Simulation summary

Within optB88-vdW//r2SCAN+rVV10, the reaction O-H* + MoCl5 → O-MoCl4* + HCl at a full inhibitor layer of 1,3-diisopropylimidazol-2-ylidene (bound by IiPr + H* → C9H17N2*; 0.7 per nm²) on OH-terminated amorphous SiO$_2$ (4.1 OH nm⁻²) (A = 1.45 nm² per cell) (remark: not checked against measurements; an unconfirmed saddle; one patch of a glass that a learned potential made; the slab has a lower form) is found to have a transition-state energy referenced to the reactants at infinite separation of -0.38 eV, a ΔE‡ (from the adsorbed state) of 1.83 eV and a change in transition-state energy on inhibition, inhibited minus uninhibited, most favourable site on each surface of 0.24 eV.

An O atom (of a hydroxyl; neighbours Ga at 2.02 Å (which has 5 O), Zn at 2.19 Å (5 O), In at 2.34 Å (4 O); H at 0.973 Å; 0.97 Å from the defect) at interstitial H (charge -1; as a hydroxyl; nearest metals Zn at 2.6 Å, Ga at 2.6 Å, In at 2.8 Å, Ga at 2.9 Å and Zn at 3.3 Å) in a-In–Ga–Zn–O with cation ratio In:Ga:Zn = 3:2:1 was studied in r2SCAN ΔSCF (remark: a learned potential made the glass; metals trap two of the electrons, and in HSE06 such forms are almost never as stable as charge +1; includes a lasting rearrangement of the glass; without the cell's charged background, about 0.2 eV higher per unit of positive charge), where its oxygen 1s core-level binding energy minus its mean value in the film without defects equals 1.04 eV.

Within PBEsol on rescaled r2SCAN geometries, an unsupported nanowire of diameter 0.48 nm with its axis along [2$\bar{1}$$\bar{1}$0], made of molybdenum monophosphide (MoP) (space group P$\bar{6}$m2, No. 187) (4-atom Mo$_2$P$_2$ repeat unit, axial transport at 300 K) (remark: not checked against measurements) is found to have a ballistic Landauer conductance at μ − E$_F$ = -0.2 eV of 1.31 G₀, a ballistic Landauer conductance at μ − E$_F$ = -0.1 eV of 2.62 G₀, a ballistic Landauer conductance at μ − E$_F$ = +0.1 eV of 2.00 G₀ and a ballistic Landauer conductance at μ − E$_F$ = +0.2 eV of 2.00 G₀.

The reaction Ru(PhEt)(Et-chd) → Ru(PhEt)* + Et-chd* (Ru(PhEt)(Et-chd) = (1-ethyl-1,4-cyclohexadiene)(ethylbenzene)ruthenium) at a full inhibitor layer of bis(dimethylamino)dimethylsilane (bound by SiMe2(NMe2)2 → SiC4H12N* + C2H6N*; 1.1 per nm²) on TiN (100), bare (at a gas pressure of 10 Pa, in a 1.78 nm² simulation cell) was studied in transition-state theory on rev-vdW-DF2//r2SCAN+rVV10 (remark: not checked against measurements; a spectator ligand has slipped on or left its metal; a structure isn't fully relaxed; from a constrained structure, not a true saddle; with estimated vibrations), where its base-10 logarithm of the reverse rate coefficient in s⁻¹ at 250 °C equals -12.5 and its log10 of the reactive sticking probability at 250 °C equals -27.5.

Within HISS + transition-state theory with a kT/h prefactor, a threefold-coordinated Si atom with one dangling bond and three N neighbours, near the interface between Si$_3$N$_4$ and the polar faces of Al$_{0.25}$Ga$_{0.75}$N (5.1 Å into the amorphous Si3N4 from interface 2, the N face, (000-1), of Al0.25Ga0.75N against Si3N4, total charge 0, reaction: Si-H + H′2 → Si-H′ + HH′) (remark: one path at one site in one model; not checked against measurements) is found to have a log10(k$_f$/s⁻¹) with zero-point energy correction at 125 °C of -18.9 and a log10(k$_f$/s⁻¹) with zero-point energy correction at 400 °C of -5.7.

An In atom (bonded to 6 O; 2.73 Å from the defect) at interstitial H (charge -1; as H on metal; nearest metals Ga at 1.7 Å, In at 2.0 Å, In at 2.7 Å, Ga at 3.1 Å and Ga at 3.1 Å) in a-InGaZnO$_4$ model prepared by cooling at 270 K/ps was studied in LAK on r2SCAN geometries (remark: such values missed their lab check, which had only other elements; a learned potential made the glass; usually not the lowest form at this charge), where its ¹¹⁵In NQCC (C_Q) equals 151 MHz.

Within ωB97M-V//ωB97X-D3(BJ), the gas-phase dissociative ionization e⁻ + WF5(OSiMe3) → WF4(OSiMe3) + F⁺ + 2 e⁻ (remark: not checked against measurements) is found to have a thermodynamic energy threshold E$_{thr}$ at 0 K of 22.31 eV.

the reaction NH3* + F* → NH2* + HF* on Ru(0001) precovered with 5.9 N per nm² (1.02 nm² cell) was studied in harmonic transition-state theory on rev-vdW-DF2 (remark: this method missed its lab check on clean surfaces' barriers), where its log10(k$_f$/s⁻¹) at 200 °C, per site at unit coverages equals 0.3, its log10(k$_f$/s⁻¹) at 300 °C, per site at unit coverages equals 2.5, its log10(k$_f$/s⁻¹) at 400 °C, per site at unit coverages equals 4.0 and its log10(k$_{rev}$/s⁻¹) at 300 °C, per site at unit coverages equals 8.3.